GeSiS4 (I-4) was studied in DFT-r2SCAN, where its binding energy of a hydrogen-like acceptor equals 365.2 meV, its orbital radius of a hydrogen-like acceptor equals 2.7 Å, its binding energy of a hydrogen-like donor equals 294.5 meV, its orbital radius of a hydrogen-like donor equals 3.3 Å and its static permittivity that screens a point charge equals 7.6.
Within DFT-r2SCAN, Pb3SiO5 (P21, no. 4) is found to have a binding energy of a hydrogen-like acceptor of 97.7 meV, an orbital radius of a hydrogen-like acceptor of 4.2 Å, a binding energy of a hydrogen-like donor of 39.4 meV, an orbital radius of a hydrogen-like donor of 9.7 Å and a static permittivity that screens a point charge of 18.8.
Within DFT-r2SCAN, KY3In2Se6 (C2/m, no. 12) is found to have a binding energy of a hydrogen-like acceptor of 9.8 meV, an orbital radius of a hydrogen-like acceptor of 27.1 Å and a static permittivity that screens a point charge of 27.4.
KSnSbO3 (P213) was studied in DFT-r2SCAN, where its binding energy of a hydrogen-like acceptor equals 122.7 meV, its orbital radius of a hydrogen-like acceptor equals 8.6 Å and its static permittivity that screens a point charge equals 7.0.